First-principles data

Formula & Space group & Case & Method & Remark & Result \\
\hline
BaMnSb$_2$ & I4/mmm, no. 139 & +1% biaxial strain in the (001) plane & PET-OMat-S (machine-learned potential) & - & strain energy per atom 0.831 meV per atom; average in-plane normal stress (+ tensile, − compressive) 0.429 GPa \\
sylvanite (AuAgTe$_4$) & - & -0.75% uniaxial strain along [010] & PET-OMAD-S+D3(BJ) (machine-learned potential) & doubtful: it relaxed to a cell whose proportions differ from the given one's by over 8% & strain energy per atom 0.239 meV per atom; longitudinal stress in uniaxial tension (+) or compression (−) -0.367 GPa \\
PbSn4Se5 & I4/mmm & +1.6% biaxial strain in the (001) plane, other dimensions held & LAK & - & strain energy per atom 5.178 meV per atom; average in-plane normal stress (+ tensile, − compressive) 1.639 GPa \\
ordered Cd$_{0.75}$Zn$_{0.25}$S & Cm, no. 8 & +2.4% uniaxial strain along [100] & MACE-MPA-0 (machine-learned potential) & - & strain energy per atom 2.334 meV per atom; longitudinal stress in uniaxial tension (+) or compression (−) 1.294 GPa \\
Na$_2$BaMgP$_2$O$_8$ & P$\bar{3}$, no. 147 & -2.25% biaxial strain in the (0001) plane, other dimensions held & PET-MAD-S 1.6 (machine-learned potential) & - & strain energy per atom 9.708 meV per atom; average in-plane normal stress (+ tensile, − compressive) -6.099 GPa \\
Ti$_5$CN$_4$ & Immm, no. 71 & -1.6% uniaxial strain along [001] & GFN1-xTB (tight binding) & - & strain energy per atom 2.038 meV per atom; longitudinal stress in uniaxial tension (+) or compression (−) -4.794 GPa \\
cubic lithium bismuthide & Fm$\bar{3}$m, no. 225 & -1.5% uniaxial strain along [111] & PET-OMat-S (machine-learned potential) & - & strain energy per atom 1.063 meV per atom; longitudinal stress in uniaxial tension (+) or compression (−) -1.232 GPa \\
Hg$_2$Zn$_2$SeTe$_3$ & Pm, no. 6 & +1% biaxial strain in the (001) plane & Stillinger-Weber (force field) & - & strain energy per atom 1.508 meV per atom; average in-plane normal stress (+ tensile, − compressive) 0.819 GPa \\